## INT2 of the aqueous F⁻ cleavage of the Si–N bond in the SiF₃–NHSiH₃ silicon nitride model cluster, 2 further explicit waters, etchant at 1 mol/L, associative path; at this point: adduct
ωB97M-V/SMD//B3LYP-D4 results
Si-N Wiberg bond order (bond to the leaving group): 0.61
intrinsic atomic orbital charge on the central Si: 1.95 e
intrinsic atomic orbital charge on the leaving N: -1.17 e
Si-O Wiberg bond order (new bond): 0.32

## the fourth transition state in the aqueous cleavage of the Si-N bond of SiF2-NH in the ring SiF2NH(SiH2NH)3 (a cluster model of silicon nitride) by water, 3 further explicit waters, in pure water, associative path; at this point: Si-N breaks
ωB97M-V/SMD//B3LYP-D4 results
Si-N Wiberg bond order (bond to the leaving group): 0.20
intrinsic atomic orbital charge on the central Si: 1.94 e
intrinsic atomic orbital charge on the leaving N: -0.98 e